DFT results

Ge (germanium), substitutional N, at the measured lattice, charge 0, spin 1/2, about C3v symmetry, nucleus: Ge with 4 Ge at 2.45 to 2.47 Å, 6.35 Å from the atom with the most spin, mean of 6 alike by HSE (remark: probably depends on the cell's size; sensitive to the k-mesh; the isotropic part lacks core polarization) => principal HFCC A(⁷³Ge), smallest in magnitude -10.8 MHz, ⁷³Ge hyperfine principal value A_2 (ordered by magnitude) -11.0 MHz, largest-magnitude principal value of the ⁷³Ge hyperfine tensor -11.9 MHz
amorphous HfO2 with 6.7 OH per nm², inhibitor layer of (dimethylamino)trimethylsilane (bound by SiMe3(NMe2) + H* → SiC3H9* + C2H7N), 1.19 nm² cell by rev-vdW-DF2//r²SCAN+rVV10 (remark: r2SCAN+rVV10 missed its lab check on layers' densities and losses; one patch of a glass that a learned potential made; sensitive to the site) => number of molecules per unit area at saturation (until sites run out or further molecules gain over 0.5 eV less than the first) 2.5 molecules per nm²
NiAl in Pm-3m, B on Al's site by GGA-PBEsol (remark: not checked against measurements) => relative formation energy of B (most stable site = 0) under extreme Ni-rich conditions, at which a native defect forms at no energy cost 0.00 eV, relative formation energy of B (most stable site = 0) under extreme Al-rich conditions, at which a native defect forms at no energy cost 0.28 eV, ΔE_f relative to the most stable B site (midpoint chemical potentials) 0.00 eV
C on B's site in free-standing monolayer h-BN by HSE (remark: such sites, shapes and spins missed their lab check) => total spin magnetisation (q = +1) 0.0 Bohr magnetons, nearest-neighbour C–N distance in charge state +1 1.36 Å, net atomic charge of C from Bader analysis, charge state +1 1.52 e, total spin magnetisation (q = 0) 1 Bohr magnetons, nearest-neighbour C–N distance in charge state 0 1.41 Å, net atomic charge of C from Bader analysis, charge state 0 1.16 e
Cu2O(100) with 5.6 bridging OH/nm² (model of native copper oxide), reaction OH* + aniline → NHPh* + H2O, surface cell area 1.43 nm² by r²SCAN+rVV10 (remark: not checked against measurements) => reaction energy to the adsorbed products, relative to the separated reactants -0.92 eV, reaction energy including product desorption, relative to the separated reactants -0.31 eV, desorption energy of the gaseous by-product 0.61 eV
rhombohedral ZnInGaO4 (indium gallium zinc oxide) in R3m, #160, Y-for-Ga substitution, charge-neutral defect, ordered configuration, averaged over crystal directions by HSE06 (partly with r²SCAN force constants) + T-matrix and Boltzmann transport (remark: the same calculation in r2SCAN missed its lab check; the real, disordered material conducts heat much less well) => defect concentration giving Δκ_L/κ_L,0 = −10% at 300 K 1.1e+20 per cm³
amorphous SiO2 with 2.1 OSiMe3 and 2.1 OH per nm², surface Si atom (bonded to 4 O; 4.1 Å below the surface's top heavy atom; one of 6 alike) by PBEsol ΔSCF on r²SCAN+rVV10 geometries (remark: its lab check passed, but had no case like this; one small patch, and a learned potential made the glass; the surface is metastable, as it has a lower form) => Si 2p3/2 binding energy (referenced to the vacuum level, calibrated to one measured line) 107.91 eV, Si 2p3/2 chemical shift referenced to the substrate's own Si 2p3/2 line -0.22 eV
NHNH on the (110) surface of molybdenum by detailed balance with unit sticking on rev-vdW-DF2 (remark: this method missed its lab check on binding energies) => log10 of the thermal desorption rate constant k_des in s⁻¹ at 200 °C -21.5, log10 of the thermal desorption rate constant k_des in s⁻¹ at 300 °C -14.7, log10 of the thermal desorption rate constant k_des in s⁻¹ at 400 °C -10.0
the gas-phase dissociative ionization e⁻ + RuH → Ru⁺ + H + 2 e⁻ by B2GP-PLYP-D3(BJ)//ωB97X-D3(BJ) (remark: not checked against measurements; includes a large, rough spin-orbit shift; an atom's spin-orbit lowering may be too small) => thermochemical threshold E_th(0 K) 9.68 eV
NMe3 adsorbed on Si0.5Ge0.5(100)-(2×1), with one H on each dimer atom, non-dissociative adsorption, θ = 0.82 nm⁻² by r²SCAN+rVV10 (remark: one random arrangement of the alloy) => shortest nonbonded H···H distance between adsorbate and surface 2.26 Å, largest change in C-H bond length on adsorption 0.014 Å
H at an interstitial site in amorphous In-Ga-Zn oxide (In:Ga:Zn = 1:3:2 at. ratio) by r²SCAN (remark: a learned potential made the glass; the activation energy is too high, to judge by measurements) => standard deviation across samples of the long-range diffusion barrier starting from the lowest-energy site, charge +1 0.20 eV
clean Cu(111) surface, Cl atom (bonded to 3 Cu of the surface; one of 3 alike) of reacted AsCl3 (split into As (on Cu) and 3 × Cl (on Cu)), adsorption density 1.14 nm⁻² by r²SCAN on r²SCAN+rVV10 geometries (remark: other products may be lower) => Bader charge on Cl in the ground state -0.52 e, net Bader charge of the core-ionized chlorine atom, core-hole charge included -0.01 e, number of electrons gained by the adsorbate on core-hole formation from Bader analysis, which overestimates the charge transfer 0.59, range (max − min) of Cl 2p3/2 shifts over like atoms in the initial-state approximation 0.14 eV